We ran r²SCAN on LaNbSi in P4/nmm and found that its shortest Nb–Si bond length is 2.71 Å and its shortest La–Si bond length is 3.11 Å.
When interstitial Se in Zn3Se2S in Cc (in the growth that favours it most) is calculated with r2SCAN with HSE06 band edges, the formation energy ΔEf with the Fermi level at the center of the bandgap is 2.54 eV.
When an In0.8125Ga0.1875As0.1875P0.6875Sb0.125/AlP1−xSbx (x = 0.5625) heterostructure, strained to InP (001) is calculated with HSE06 + SOC (remark: the electron barrier from the first layer into the second and hole barrier from the first layer into the second missed their lab checks), the electron barrier from the first layer into the second layer is 0.542 eV.
We ran r2SCAN with HSE06 band edges on the V_Sn defect in ordered Sn0.5Ge0.5O2 in #109 and found that its transition level ε(+2/+1) measured from the VBM is 1.07 eV and its transition level ε(+2/+1) measured down from the CBM is 1.99 eV.
We ran r2SCAN + SOC on LaFe2P2 in #139 and found that its orbital magnetic moment of iron with spins along [1 −1 0] is 0.066 Bohr magnetons and its Fe orbital moment for magnetization along the c axis is 0.057 Bohr magnetons.
We ran r2SCAN+rVV10 on PdSe(110) covered by CdCN2(01-12) and found that its interface dipole is -0.38 eV.
When hole transport in LuNbO4 in #13 is calculated with HSE06 + SOC, the max. power factor/τ (T = 300 K) is 6.0 ×10¹⁰ W/(m K² s), the max. power factor/τ (T = 600 K) is 23 ×10¹⁰ W/(m K² s) and the max. power factor/τ (T = 900 K) is 37 ×10¹⁰ W/(m K² s).
When BaPt4Ge4 in I4/m is calculated with r²SCAN, the Vzz at the Pt nucleus is 20.2 ×10²¹ V/m² and the ηQ(Pt) is 0.20.
When the 193Ir Mössbauer resonance in TaMnIrPt in #47 is calculated with r²SCAN, the quadrupolar splitting for Ir is -0.46 mm/s, the Vzz at the Ir nucleus is -2.87 ×10²¹ V/m² and the ηQ(Ir) is 0.43.
When the 193Ir Mössbauer resonance in FeIr in #141 is calculated with r²SCAN, the quadrupolar splitting for Ir is -1.06 mm/s, the Vzz at the Ir nucleus is -6.57 ×10²¹ V/m² and the ηQ(Ir) is 0.55.
When K2Sm2IrO7 in #167 is calculated with r²SCAN, the Vzz at the Ir nucleus is 7.46 ×10²¹ V/m² and the ηQ(Ir) is 0.03.
When the Al_Si defect in TiSiO4 in #216 (in the growth environment that most promotes this defect) is calculated with r2SCAN with HSE06 band edges (remark: further charges may be stable), the formation energy ΔEf with the Fermi level at the center of the bandgap is 0.87 eV.
When Y2Ir2Cu in #71 is calculated with r²SCAN, the Vzz at the Ir nucleus is -33.7 ×10²¹ V/m², the ηQ(Ir) is 0.76, the Ir NQCC (absolute value) is 664 MHz and the highest zero-field quadrupole resonance frequency of the Ir nuclei is 363 MHz.
We ran r²SCAN on the 193Ir Mössbauer resonance in BaLa2Ir in #166 and found that its quadrupolar splitting for Ir is -0.74 mm/s, its Vzz at the Ir nucleus is -4.80 ×10²¹ V/m² and its ηQ(Ir) is 0.00.
We ran r2SCAN+U+rVV10 on V3TeBr4Cl3 in P1 and found that its per-atom electron population of the occupied V(3d) states is 3.5, its VBM-referenced center of mass of the occupied V 3d partial DOS is -1.89 eV, its per-atom electron population of the occupied Te(5s) states is 1.9, its VBM-referenced center of mass of the occupied Te 5s partial DOS is -10.07 eV, its per-atom electron population of the occupied Te(5p) states is 4.3 and its VBM-referenced center of mass of the occupied Te 5p partial DOS is -1.33 eV.
We ran r²SCAN on the 197Au Mössbauer resonance in Pd6AuBi3 in #12 and found that its quadrupolar splitting for Au is -2.79 mm/s, its Vzz at the Au nucleus is -24.1 ×10²¹ V/m² and its ηQ(Au) is 0.76.
We ran HSE06 + SOC on WMoS4 in P-6m2 and found that its undoped electrical conductivity over relaxation time along the a axis at 600 K is 2e-05 ×10¹⁸ per Ω m s, its intrinsic c-axis conductivity per unit relaxation time (σc/τ) at T = 600 K is 6.4e-06 ×10¹⁸ per Ω m s and its intrinsic c-axis conductivity per unit relaxation time (σc/τ) at T = 900 K is 0.00091 ×10¹⁸ per Ω m s.
When SrZn in #63 is calculated with r²SCAN, the net spin moment is 0.00 μ_B/atom.
When NbCrNi in Amm2 is calculated with r2SCAN + SOC, the MAE/V is 0.062 MJ/m³ and the E_MCA is 0.016 meV per magnetic atom.
We ran r2SCAN with HSE06 band edges on the B_O defect in B-Ta2O5 (8f lattice site located at 0.11, 0.45, 0.97) (remark: further charges may be stable) and found that its vertical emission energy for radiative hole capture by the 0 state is 3.26 eV.
When WFePt2 in #47 is calculated with r²SCAN, the Vzz at the W nucleus is -5.94 ×10²¹ V/m², the ηQ(W) is 0.09, the Vzz at the Pt nucleus is -1.72 ×10²¹ V/m² and the ηQ(Pt) is 0.78.
We ran r2SCAN + SOC on Fe5Co6Al in Immm and found that its MAE/V is 0.20 MJ/m³, its E_MCA is 0.015 meV per magnetic atom, its μ₀H_K is 0.23 T, its κ (magnetic hardness) is 0.24 and its theoretical maximum energy product is 348 kJ/m³.
When Ba8InGe2 in #12 is calculated with r²SCAN, the Ge NQCC (absolute value) is 7.28 MHz and the highest zero-field quadrupole resonance frequency of the Ge nuclei is 1.19 MHz.
When Sr2ScGaSe5 in Cmc21 is calculated with r2SCAN+rVV10, the root-mean-square displacement of gallium atoms along a at 298 K is 0.093 Å, the r.m.s. amplitude of vibration of gallium parallel to the b axis at 298 K is 0.105 Å, the root mean square atomic displacement (Ga, ∥ c, 298 K) is 0.101 Å, the root-mean-square displacement of selenium atoms along a at 298 K is 0.093 Å, the r.m.s. amplitude of vibration of selenium parallel to the b axis at 298 K is 0.101 Å and the root mean square atomic displacement (Se, ∥ c, 298 K) is 0.098 Å.
We ran DD-RSH-CAM on the V_O defect in ordered Hf0.5Ti0.5O2 in #2 (Wyckoff 2i, at 0.29 0.04 0.38 in direct coordinates) (remark: further charges may be stable) and found that its transition level ε(+1/0) measured down from the CBM is 1.58 eV.
When the 193Ir Mössbauer resonance in RhIr2Zn3Ga3 in #189 is calculated with r²SCAN, the quadrupolar splitting for Ir is -1.31 mm/s, the Vzz at the Ir nucleus is -8.51 ×10²¹ V/m² and the ηQ(Ir) is 0.00.
When the a-Sc2O3/Ge heterojunction is calculated with r²SCAN (remark: a learned potential made the glass; this method failed its lab check), the density ρ of the insulating film is 3.718 g/cm³ and the electronic contribution to the insulator's dielectric constant is 4.258.
We ran r2SCAN with HSE06's shift on glassy Te73In14Ga8Se5 and found that its calculated optical band gap Eg from the Tauc plot is 0.872 eV.
We ran r2SCAN + SOC on Hf2CoPdCu2Al2 in #115 and found that its MAE/V is 0.018 MJ/m³ and its E_MCA is 0.014 meV per magnetic atom.
We ran r2SCAN + SOC on MoFe4Ni15 in #123 and found that its MAE/V is -0.21 MJ/m³ and its E_MCA is -0.020 meV per magnetic atom.
When ZrCoPt2 in #123 is calculated with r²SCAN, the Vzz at the Pt nucleus is 7.00 ×10²¹ V/m² and the ηQ(Pt) is 0.31.
We ran r²SCAN on the 197Au Mössbauer resonance in Ca2Pd3Au in #166 and found that its quadrupolar splitting for Au is -3.27 mm/s, its Vzz at the Au nucleus is -30.8 ×10²¹ V/m² and its ηQ(Au) is 0.00.